When the etch reaction 1/2 Al2O3(s) + 3 HCl(g) + 2 N2H4(g) → AlCl3(N2H4)2(g) + 1.5 H2O(g) of solid Al2O3 [R-3c] is calculated with ωB97M-V//r2SCAN+rVV10 (remark: only r2SCAN+rVV10 has a lab check's verdict), the ΔE_overall per atom removed is -1.25 eV.
When the reaction Zr* + 4 F* + 3 CH3COOH(g) → ZrF(CH3COO)3(g) + 3 HF(g) at the added Zr atom (originally bonded to 6 F) on (100) surface of β-ZrF4 with one ZrF4 unit added (simulation cell with a 1.54 nm² cross-section parallel to the surface) is calculated with HSE06-D3(BJ)//r2SCAN+rVV10 (remark: r2SCAN+rVV10 missed its lab check on which materials etch), the ΔE_overall per atom removed is 1.93 eV.
We ran HSE06-D3(BJ)//r2SCAN+rVV10 on the etch reaction MgCl2(s) + 2 PF3(g) → MgCl2(PF3)2(g) of solid MgCl2 [R-3m] (remark: only r2SCAN+rVV10 has a lab check's verdict) and found that its ΔE_overall per atom removed is 2.08 eV.
When the etch reaction GaF3(s) + 3 iPrOH(g) → Ga(OiPr)3(g) + 3 HF(g) of solid GaF3 [R-3c] is calculated with HSE06-D3(BJ)//r2SCAN+rVV10 (remark: only r2SCAN+rVV10 has a lab check's verdict), the ΔE_overall per atom removed is 3.17 eV.
When the reaction Cu* + Cl* + dmpe(g) → Cu vacancy + CuCl(dmpe)(g) (dmpe = 1,2-bis(dimethylphosphino)ethane) at a top Cu atom (originally bonded to 3 Cl) on CuCl(110) (simulation cell with a 1.60 nm² cross-section parallel to the surface) is calculated with rev-vdW-DF2//r2SCAN+rVV10 (remark: not checked against measurements; the whole slab distorted, so it may not be the real surface), the ΔE_overall per atom removed is -0.10 eV.
When the reaction Fe* + 3 F* + 2 Al(CH3)3(g) → Fe vacancy + FeF(CH3)2(g) + 2 AlF(CH3)2(g) at a top Fe atom (originally bonded to 5 F) on FeF3(01-12) at its fivefold site (1.33 nm² cell) is calculated with r2SCAN+rVV10 (remark: this method missed its lab check on which materials etch), the ΔE_overall per atom removed is 3.11 eV.
We ran r2SCAN+rVV10 on the reaction Sn* + 4 F* + 4 SiH4(g) → Sn vacancy + SnH4(g) + 4 SiH3F(g) at a top Sn atom (originally bonded to 5 O and 1 F) on rutile-structured SnO2(110) after surface fluorination to 9.3 F/nm² (simulation cell with a 1.29 nm² cross-section parallel to the surface) (remark: this method missed its lab check on which materials etch; sensitive to the slab's thickness; the last uptake includes an O atom's return to its site) and found that its ΔE_overall per atom removed is 2.88 eV.
When the reaction Co* + 2 F* + Sn(acac)2(g) → Co vacancy + CoF(acac)(g) + SnF(acac)(g) at a top Co atom (originally bonded to 5 F) on CoF2(110) (simulation cell with a 1.25 nm² cross-section parallel to the surface) is calculated with rev-vdW-DF2//r2SCAN+rVV10 (remark: r2SCAN+rVV10 missed its lab check on which materials etch; its electronic state is in doubt), the ΔE_overall per atom removed is 2.21 eV.